Compound & System & Method & Ti–I distance (bond formed in the reaction) [angstrom] & Ti-I Mayer bond order (bond formed by the reaction) \\
\hline
TiI4 + TiCl4 → TiClI3 + TiCl3I TS (ligand exchange, gas phase) & 2-step reaction in the singlet state, step 1 & ωB97X-D3(BJ) & 3.17 & 0.28 \\